Simulation summary

According to r2SCAN+rVV10 with HSE06 band edges, zircon-type GdVO4(110) on a cubic BaSe(100) substrate (remark: 4f levels left out) has a valence band offset E_v(GdVO4) − E_v(BaSe) of -2.74 eV and a conduction band offset E_c(GdVO4) − E_c(BaSe) of -0.95 eV.
According to DFT-r2SCAN, a CaGe/ZnO(0001) Schottky junction has an interfacial energy σ of -1.62 J/m^2.
According to r2SCAN+rVV10, orthorhombic V2B3(111)/hexagonal LaCu2(0001) has a separation work of 3.32 J/m^2, a minimum interfacial distance of 2.00 Å and a work function difference (V2B3 minus LaCu2) of 0.45 eV.
At the r2SCAN+rVV10 with HSE06 band edges level, the monoclinic TaSb2(001)/monoclinic GeS2(001) contact (remark: this method failed a lab check: a barrier's change between two metals on one substrate) shows an n-type Schottky barrier of 1.60 eV and a p-type Schottky barrier of 1.86 eV.